First-principles data

r2SCAN0 run on InAl2As2Sb (P3m1), Zn substituting for In (next to 1 As and 3 Sb), 1 in 8 (remark: doubtful) finished: total spin magnetic moment of the cell = 0.000 μB, maximum site-projected spin moment = 0.000 μB